DFT results

- quartz (SiO2) (#154), Sn dopant on a Si site (Sn_{Si}), charge -1, spin 1/2, about C1 symmetry, nucleus: Si with 4 O at 1.57 to 1.63 Å, 3.37 Å from the atom with the most spin: HSE06 (remark: a lower, rearranged state exists; the isotropic part lacks core polarization) ²⁹Si Fermi contact term -15.6 MHz, ²⁹Si dipolar hyperfine coupling T (A∥ = a_iso + 2T) -0.84 MHz